First-principles data

[r2SCAN+rVV10] C₁₄H₁₃Cl₂NO₃ (space group P1̄, triclinic): mean atomic volume = 10.2 A^3/atom
[DFT-r2SCAN] Hf3AuC (space group Pm-3m): mean atomic volume = 17.5 A^3/atom